First-principles data

ordered PbSe0.5Te0.5 in Pm (+1.5% biaxial strain parallel to (010)) was studied in r²SCAN, where its directionally averaged hole effective mass (harmonic mean) equals 0.183 mₑ and its ⟨σ∥⟩ (tension positive) equals 0.875 GPa. Sr3HfSn2O9 in P4/mmm was studied in GGA-PBEsol, where its directionally averaged hole effective mass (harmonic mean) equals 1.698 mₑ. ordered Mg0.6Zn0.4O in C2/m was studied in GGA-PBE (remark: doubtful), where its directionally averaged hole effective mass (harmonic mean) equals 0.996 mₑ. TaNb2VO10 in P-4 (-1.2% biaxial strain parallel to (001)) was studied in GGA-PBE, where its directionally averaged hole effective mass (harmonic mean) equals 1.821 mₑ. ordered Ge2.5Si0.5N4 in I-4 was studied in rev-vdW-DF2 (remark: doubtful), where its directionally averaged hole effective mass (harmonic mean) equals 1.463 mₑ. Al7As4Sb3 in R3m was studied in optB88-vdW, where its directionally averaged hole effective mass (harmonic mean) equals 0.248 mₑ. ordered MgSn0.25Ge0.25Si0.5O3 in P1 (+1% biaxial strain parallel to (100)) was studied in LDA (remark: doubtful), where its directionally averaged hole effective mass (harmonic mean) equals 4.118 mₑ. Within rev-vdW-DF2, Ge8SSe7 in Pm (+2.4% shear strain between [010] and [100]) (remark: doubtful) is found to have a directionally averaged hole effective mass (harmonic mean) of 0.386 mₑ. ordered Sn1.5Ge0.5SiN4 in Pm (+0.5% biaxial strain parallel to (100)) was studied in revPBE+D3(BJ) (remark: doubtful), where its directionally averaged hole effective mass (harmonic mean) equals 2.039 mₑ. TeMoO6 in P4/mbm (P = 20 GPa) was studied in GGA-PBE (remark: doubtful), where its directionally averaged hole effective mass (harmonic mean) equals 1.919 mₑ. Within vdW-DF2, Si2GeO6 in C222 (+2.25% biaxial strain parallel to (001)) (remark: doubtful) is found to have a directionally averaged hole effective mass (harmonic mean) of 2.829 mₑ. Within GGA-PBEsol, ordered Ga1.5Al0.5O3 in Cm (uniaxial [010] strain of +2%) (remark: doubtful) is found to have a directionally averaged hole effective mass (harmonic mean) of 3.506 mₑ. La4Ti3O12 in R-3 (-1.5% biaxial strain parallel to (0001)) was studied in GGA-PBEsol (remark: doubtful), where its directionally averaged hole effective mass (harmonic mean) equals 2.774 mₑ. Within rev-vdW-DF2, Cd3Br4Cl2 in P-1 (-2.4% biaxial strain in the (100) plane) (remark: doubtful) is found to have a directionally averaged hole effective mass (harmonic mean) of 1.167 mₑ. ordered Sn0.5Ge0.5O2 in Pmn21 (uniaxial [100] strain of -1%) was studied in mBJ, where its directionally averaged hole effective mass (harmonic mean) equals 1.841 mₑ. CdN2 in Pna21 was studied in GGA-PBEsol, where its directionally averaged hole effective mass (harmonic mean) equals 1.125 mₑ.